Calculated properties

According to G0W0 from r²SCAN, PbPdF₄ (lead palladium fluoride) (#140) (start: r²SCAN) has a minimum direct G0W0 band gap (r2SCAN starting point) of 4.15 eV and a minimum direct gap minus fundamental gap from G0W0 on top of r2SCAN of 0.22 eV.
According to G0W0 from r²SCAN, O4 Rb2 Sr1 (#122) (start: r²SCAN) has a minimum direct G0W0 band gap (r2SCAN starting point) of 5.49 eV and a minimum direct gap minus fundamental gap from G0W0 on top of r2SCAN of 0.21 eV.
According to G0W0 from r²SCAN, CaMgZnAs₂ (calcium magnesium zinc arsenide) (#156) (start: r²SCAN) has a minimum direct G0W0 band gap (r2SCAN starting point) of 1.76 eV and a minimum direct gap minus fundamental gap from G0W0 on top of r2SCAN of 0.00 eV.
At the G0W0 from r²SCAN level, Sr₂CaSnSe₄ (strontium calcium tin selenide) (#8) (start: r²SCAN) shows a minimum direct G0W0 band gap (r2SCAN starting point) of 1.51 eV and a minimum direct gap minus fundamental gap from G0W0 on top of r2SCAN of 0.00 eV.
At the G0W0 from r²SCAN level, Be1 O4 S1 (#7) shows a minimum direct G0W0 band gap (r2SCAN starting point) of 11.02 eV and a minimum direct gap minus fundamental gap from G0W0 on top of r2SCAN of 0.21 eV.
According to G0W0 from r²SCAN, Li2 O5 Si2 (#37) has a minimum direct G0W0 band gap (r2SCAN starting point) of 9.09 eV and a minimum direct gap minus fundamental gap from G0W0 on top of r2SCAN of 0.12 eV.
According to G0W0 from r²SCAN, PrLuO₃ perovskite (remark: 4f levels left out) has a minimum direct G0W0 band gap (r2SCAN starting point) of 6.80 eV and a minimum direct gap minus fundamental gap from G0W0 on top of r2SCAN of 0.06 eV.
According to G0W0 from r²SCAN, B1 K3 S3 (#160) has a minimum direct G0W0 band gap (r2SCAN starting point) of 4.88 eV and a minimum direct gap minus fundamental gap from G0W0 on top of r2SCAN of 0.66 eV.
At the G0W0 from r²SCAN level, Ca1 H3 N1 (#59) shows a minimum direct G0W0 band gap (r2SCAN starting point) of 5.75 eV and a minimum direct gap minus fundamental gap from G0W0 on top of r2SCAN of 0.00 eV.
According to G0W0 from r²SCAN, 3R-ZrCl₂ (start: r²SCAN) has a minimum direct G0W0 band gap (r2SCAN starting point) of 2.03 eV and a minimum direct gap minus fundamental gap from G0W0 on top of r2SCAN of 0.58 eV.
At the G0W0 from r²SCAN level, LuOF (R-3m) shows a minimum direct G0W0 band gap (r2SCAN starting point) of 7.57 eV and a minimum direct gap minus fundamental gap from G0W0 on top of r2SCAN of 0.34 eV.
According to G0W0 from r²SCAN, Cd1 Mo1 O6 Te1 (#113) (start: r²SCAN) has a minimum direct G0W0 band gap (r2SCAN starting point) of 5.01 eV and a minimum direct gap minus fundamental gap from G0W0 on top of r2SCAN of 0.05 eV. When Cd1 Mo1 O6 Te1 (P-421m) is measured, the band gap is 3.59 eV (tetragonal).